Calculated properties

Formula  Space group  Theory  Mean free path of electrons at 300 K [nm]
SrMg2Pd2  I4/mmm, #139  phonons alone in PBEsol, at 300 K  24.7
AgTaS2  P63/mmc  phonons alone in PBEsol, at 300 K  4.2